Simulation summary

Compound  Case  Theory  Remark  Activation barrier with respect to the separately adsorbed reactants [eV]
reaction Rh(EtCp)(cod)* + O* → Rh(cyclo[CCH2CH2CHCHCH2CH2CH])(EtCp)* + OH* on Rh(211) precovered with 7.9 O per nm²  1.78 nm² cell, cod: 1,5-cyclooctadiene  r2SCAN+rVV10//rev-vdW-DF2  the same calculation in rev-vdW-DF2 missed its lab check on clean surfaces' barriers; the layer rearranges into a higher form than its reference, and a lower one may exist; the barrier may be too high, as the path starts above the reactants' lowest state; the surface itself rearranges; the slab's lower magnetic state isn't used  1.63
the reaction MoF6* + B* → MoF5* + BF* on Mo(110) precovered with 23.2 B per nm²  1.12 nm² cell  rev-vdW-DF2  this method missed its lab check on clean surfaces' barriers; the path's real top is probably higher; only an estimate, as no saddle converged  0.30
reaction Ni(tmeda)Cl* + Al(C2H5)3Cl* → Ni(tmeda)(C2H5)Cl* + Al(C2H5)2Cl* on Al-terminated NiAl(100)  tmeda: tetramethylethylenediamine  optB88-vdW//rev-vdW-DF2  the same calculation in rev-vdW-DF2 missed its lab check; close to its periodic image, so may depend on the cell's size; a much lower path may exist; only an estimate, as no saddle converged; further bonds break past the saddle  2.71
reaction Ru(MeCp)2* + H* → Ru(MeCp)* + MeCpH* on Ru(0001) precovered with 10.1 H per nm²  1.59 nm² cell, MeCpH: 1-methylcyclopentadiene  rev-vdW-DF2  this method missed its lab check on clean surfaces' barriers; the search may have missed a lower arrangement of the layer; the path may rise further; only an estimate, as no saddle converged  1.17
reaction of adsorbed Al(C<sub>2</sub>H<sub>5</sub>)<sub>3</sub>Br with adsorbed ZrBr<sub>3</sub> to adsorbed Al(C<sub>2</sub>H<sub>5</sub>)<sub>2</sub>Br and adsorbed Zr(C<sub>2</sub>H<sub>5</sub>)Br<sub>3</sub> on Al-terminated D0₂₃-ZrAl<sub>3</sub>(110)  -  rev-vdW-DF2  this method missed its lab check  0.34
the reaction TiF4* + SiH3* → TiF3* + SiH3F* on Si/Ti-terminated C54-TiSi2(131) (axes a < b < c)  -  r2SCAN+rVV10//rev-vdW-DF2  the same calculation in rev-vdW-DF2 missed its lab check  1.28
reaction Ir(Me-amd)(CO)2* + O* → Ir(CH3NC(CH3)NCH2)(CO)2* + OH* on Ir(111) precovered with 7.4 O per nm²  1.61 nm² cell, Me-amd: N,N'-dimethylacetamidinate  RPBE//rev-vdW-DF2  -  0.56
reaction Hf(CH3O)(MeCp)2(CH3)(NH2)* + H* → Hf(CH3O)(MeCp)2(NH2)* + CH4* on Hf/N-terminated HfN(100)  -  rev-vdW-DF2  this method missed its lab check; a lower path, on which other bonds change too, may exist; further bonds break past the saddle  1.93